First-principles data

With r2SCAN+U, we obtain for O'3-sodium nickel dioxide a density of 4.84 g/cm³, an energy above competing phases of 18 meV/atom and a states at Fermi level of 0.08 per eV per atom. When NaNiO2 (C2/m) is measured, the density is 4.72 g/cm³ (monoclinic low-temperature form).
With r2SCAN with independent particles and G0W0's gap, at 589 nm, we obtain for perovskite CsCaH3 [Pm-3m] (gap: G0W0, wavelength: 589, thickness: 500) a refractive index at 589 nm, if that lies below the direct gap of 1.69 and a birefringence at 589 nm, if that lies below the direct gap of 0.000.
Calculations on MgMn2NiP2 [P-4m2] with DFT-r2SCAN yield a formation energy of -0.46 eV/atom.
Calculations on Sr2PdTeO6 [P21/c] with DFT-r2SCAN yield a calculated band gap of 0.80 eV.
Calculations on InSrGeH [P3m1, trigonal] with r2SCANh yield a volume of 21.8 Å³/atom.
With DFT-PBE, we obtain for SnV₂C MAX phase a magnetic moment of 0.00 μB/atom.
With DFT-PBE, we obtain for the lithium yttrium silicide LiYSi [P6̄2m, hexagonal] a formation energy of -0.62 eV/atom.
With DD-r2SCANH with spin-orbit coupling, we obtain for Na2CuAs [Cmcm] a calculated band gap of 1.38 eV.
Calculations on the scandium cobalt nickel antimonide Sc₃CoNi₂Sb₃ [I4̄m2, tetragonal] with DFT-PBE yield a magnetic moment of 0.00 μB/atom.
Calculations on VTaCN [R3m, rhombohedral] with DFT-r2SCAN yield a bulk modulus of 304 GPa.
With DFT-PBE, we obtain for Cs3Cl4 [I4/mmm] a magnetic moment of 0.00 μB/atom.
With PBE0, we obtain for the potassium lithium scandium antimonide K₂LiScSb₂ [P4̄m2, tetragonal] a calculated band gap of 2.51 eV.